MnNiMg6O8 in P4/mmm by r2SCAN+U shifted to the HSE06 gap -> absorption threshold for vertical transitions at α = 1 μm⁻¹ 3.60 eV, calculated E_onset − E_g 0.31 eV, absorption threshold for vertical transitions at α = 10 μm⁻¹ 5.74 eV, α_dir(589 nm) 0.00 per μm, theoretical maximum power conversion efficiency of a 0.5 μm thick solar cell from direct absorption 0.6 %
C4H13Na5O16P2 in C2/c by r2SCAN+rVV10 shifted to the HSE06 gap -> absorption threshold for vertical transitions at α = 1 μm⁻¹ 7.11 eV, calculated E_onset − E_g 0.17 eV, absorption threshold for vertical transitions at α = 10 μm⁻¹ 7.79 eV, α_dir(589 nm) 0.00 per μm, theoretical maximum power conversion efficiency of a 0.5 μm thick solar cell from direct absorption 0.0 %
tavorite LiMnPO4F by r2SCAN+U shifted to the HSE06 gap -> absorption threshold for vertical transitions at α = 1 μm⁻¹ 3.88 eV, calculated E_onset − E_g 0.75 eV, absorption threshold for vertical transitions at α = 10 μm⁻¹ 4.15 eV, α_dir(589 nm) 0.00 per μm, theoretical maximum power conversion efficiency of a 0.5 μm thick solar cell from direct absorption 1.3 %
Y2BeO4 in Pnma by r2SCAN shifted to the HSE06 gap -> absorption threshold for vertical transitions at α = 1 μm⁻¹ 6.03 eV, calculated E_onset − E_g 0.26 eV, absorption threshold for vertical transitions at α = 10 μm⁻¹ 7.10 eV, α_dir(589 nm) 0.00 per μm, theoretical maximum power conversion efficiency of a 0.5 μm thick solar cell from direct absorption 0.0 %
BiTeO3I in P2_1/c by r2SCAN+rVV10 shifted to the HSE06 gap -> absorption threshold for vertical transitions at α = 1 μm⁻¹ 3.56 eV, calculated E_onset − E_g 0.26 eV, absorption threshold for vertical transitions at α = 10 μm⁻¹ 3.94 eV, α_dir(589 nm) 0.00 per μm, theoretical maximum power conversion efficiency of a 0.5 μm thick solar cell from direct absorption 1.2 %
NaNi2(SeO4)2(OH)·H2O in Cm by r2SCAN+U shifted to the HSE06 gap -> absorption threshold for vertical transitions at α = 1 μm⁻¹ 5.35 eV, calculated E_onset − E_g 0.66 eV, absorption threshold for vertical transitions at α = 10 μm⁻¹ 6.15 eV, α_dir(589 nm) 0.00 per μm, theoretical maximum power conversion efficiency of a 0.5 μm thick solar cell from direct absorption 0.0 %
C5H8CuO5 in P21/c by r2SCAN+rVV10 shifted to the HSE06 gap -> absorption threshold for vertical transitions at α = 1 μm⁻¹ 4.36 eV, calculated E_onset − E_g 0.10 eV, absorption threshold for vertical transitions at α = 10 μm⁻¹ 4.41 eV, α_dir(589 nm) 0.00 per μm, theoretical maximum power conversion efficiency of a 0.5 μm thick solar cell from direct absorption 0.0 %
CoSr2F6 in P2_1/c by r2SCAN+U shifted to the HSE06 gap -> absorption threshold for vertical transitions at α = 1 μm⁻¹ 7.58 eV, calculated E_onset − E_g 2.52 eV, absorption threshold for vertical transitions at α = 10 μm⁻¹ 8.98 eV, α_dir(589 nm) 0.00 per μm, theoretical maximum power conversion efficiency of a 0.5 μm thick solar cell from direct absorption 0.0 %
Na4AsO5H in Pnma by r2SCAN shifted to the HSE06 gap -> absorption threshold for vertical transitions at α = 1 μm⁻¹ 5.58 eV, calculated E_onset − E_g 0.09 eV, absorption threshold for vertical transitions at α = 10 μm⁻¹ 6.54 eV, α_dir(589 nm) 0.00 per μm, theoretical maximum power conversion efficiency of a 0.5 μm thick solar cell from direct absorption 0.0 %
C7H5N3O6 in P-1 by r2SCAN+rVV10 shifted to the HSE06 gap -> absorption threshold for vertical transitions at α = 1 μm⁻¹ 3.90 eV, calculated E_onset − E_g 0.04 eV, absorption threshold for vertical transitions at α = 10 μm⁻¹ 3.98 eV, α_dir(589 nm) 0.00 per μm, theoretical maximum power conversion efficiency of a 0.5 μm thick solar cell from direct absorption 0.1 %
TlCs3F6 in I4/mmm by r2SCAN shifted to the HSE06 gap -> absorption threshold for vertical transitions at α = 1 μm⁻¹ 5.91 eV, calculated E_onset − E_g 0.80 eV, absorption threshold for vertical transitions at α = 10 μm⁻¹ 6.54 eV, α_dir(589 nm) 0.00 per μm, theoretical maximum power conversion efficiency of a 0.5 μm thick solar cell from direct absorption 0.0 %
CaMnO3 in R-3 by r2SCAN+U shifted to the HSE06 gap -> absorption threshold for vertical transitions at α = 1 μm⁻¹ 3.97 eV, calculated E_onset − E_g 0.10 eV, absorption threshold for vertical transitions at α = 10 μm⁻¹ 4.03 eV, α_dir(589 nm) 0.00 per μm, theoretical maximum power conversion efficiency of a 0.5 μm thick solar cell from direct absorption 0.0 %
PbK3Rb3Br8 in R-3m by r2SCAN+rVV10 shifted to the HSE06 gap -> absorption threshold for vertical transitions at α = 1 μm⁻¹ 4.89 eV, calculated E_onset − E_g 0.11 eV, absorption threshold for vertical transitions at α = 10 μm⁻¹ 4.97 eV, α_dir(589 nm) 0.00 per μm, theoretical maximum power conversion efficiency of a 0.5 μm thick solar cell from direct absorption 0.0 %
CrPb2NaCl8 in P2/m by r2SCAN+U+rVV10 shifted to the HSE06 gap -> absorption threshold for vertical transitions at α = 1 μm⁻¹ 3.21 eV, calculated E_onset − E_g 0.23 eV, absorption threshold for vertical transitions at α = 10 μm⁻¹ 3.39 eV, α_dir(589 nm) 0.00 per μm, theoretical maximum power conversion efficiency of a 0.5 μm thick solar cell from direct absorption 2.9 %
Fe2ZnF6 in P2_1/c by r2SCAN+U shifted to the HSE06 gap -> absorption threshold for vertical transitions at α = 1 μm⁻¹ 5.98 eV, calculated E_onset − E_g 2.69 eV, absorption threshold for vertical transitions at α = 10 μm⁻¹ 6.43 eV, α_dir(589 nm) 0.00 per μm, theoretical maximum power conversion efficiency of a 0.5 μm thick solar cell from direct absorption 0.0 %
C9H16N2O7S in P2_1 by r2SCAN+rVV10 shifted to the HSE06 gap -> absorption threshold for vertical transitions at α = 1 μm⁻¹ 5.09 eV, calculated E_onset − E_g 0.18 eV, absorption threshold for vertical transitions at α = 10 μm⁻¹ 5.09 eV, α_dir(589 nm) 0.00 per μm, theoretical maximum power conversion efficiency of a 0.5 μm thick solar cell from direct absorption 0.0 %
6H hexagonal perovskite caesium nickel fluoride by r2SCAN+U shifted to the HSE06 gap -> absorption threshold for vertical transitions at α = 1 μm⁻¹ 6.20 eV, calculated E_onset − E_g 0.30 eV, absorption threshold for vertical transitions at α = 10 μm⁻¹ 6.29 eV, α_dir(589 nm) 0.00 per μm, theoretical maximum power conversion efficiency of a 0.5 μm thick solar cell from direct absorption 0.0 %
CuC10O2N2H8S2 in P-1 by r2SCAN+rVV10 shifted to the HSE06 gap -> absorption threshold for vertical transitions at α = 1 μm⁻¹ 2.97 eV, calculated E_onset − E_g 0.17 eV, absorption threshold for vertical transitions at α = 10 μm⁻¹ 4.28 eV, α_dir(589 nm) 0.00 per μm, theoretical maximum power conversion efficiency of a 0.5 μm thick solar cell from direct absorption 2.8 %
Dy2SmRb3Se6 in C2/m by r2SCAN+rVV10 shifted to the HSE06 gap (remark: 4f levels left out) -> absorption threshold for vertical transitions at α = 1 μm⁻¹ 3.42 eV, calculated E_onset − E_g 0.74 eV, absorption threshold for vertical transitions at α = 10 μm⁻¹ 3.51 eV, α_dir(589 nm) 0.00 per μm, theoretical maximum power conversion efficiency of a 0.5 μm thick solar cell from direct absorption 1.3 %
InPSe2S2 in C2 by r2SCAN+rVV10 shifted to the HSE06 gap -> absorption threshold for vertical transitions at α = 1 μm⁻¹ 3.18 eV, calculated E_onset − E_g 0.44 eV, absorption threshold for vertical transitions at α = 10 μm⁻¹ 3.52 eV, α_dir(589 nm) 0.00 per μm, theoretical maximum power conversion efficiency of a 0.5 μm thick solar cell from direct absorption 2.8 %
Ba3LuB9O18 in P63/m by r2SCAN shifted to the HSE06 gap -> absorption threshold for vertical transitions at α = 1 μm⁻¹ 7.56 eV, calculated E_onset − E_g 0.42 eV, absorption threshold for vertical transitions at α = 10 μm⁻¹ 8.30 eV, α_dir(589 nm) 0.00 per μm, theoretical maximum power conversion efficiency of a 0.5 μm thick solar cell from direct absorption 0.0 %
BaMo2O2(P2O7)2 in P21/c by r2SCAN+U shifted to the HSE06 gap -> absorption threshold for vertical transitions at α = 1 μm⁻¹ 3.26 eV, calculated E_onset − E_g 0.02 eV, absorption threshold for vertical transitions at α = 10 μm⁻¹ 4.03 eV, α_dir(589 nm) 0.00 per μm, theoretical maximum power conversion efficiency of a 0.5 μm thick solar cell from direct absorption 1.2 %
C28H26CuN4O10 in P-1 by r2SCAN+rVV10 shifted to the HSE06 gap -> absorption threshold for vertical transitions at α = 1 μm⁻¹ 4.42 eV, calculated E_onset − E_g 0.59 eV, absorption threshold for vertical transitions at α = 10 μm⁻¹ 5.59 eV, α_dir(589 nm) 0.00 per μm, theoretical maximum power conversion efficiency of a 0.5 μm thick solar cell from direct absorption 0.0 %
C10H9NO3 in P-1 by r2SCAN+rVV10 shifted to the HSE06 gap -> absorption threshold for vertical transitions at α = 1 μm⁻¹ 4.84 eV, calculated E_onset − E_g 0.04 eV, absorption threshold for vertical transitions at α = 10 μm⁻¹ 4.85 eV, α_dir(589 nm) 0.00 per μm, theoretical maximum power conversion efficiency of a 0.5 μm thick solar cell from direct absorption 0.0 %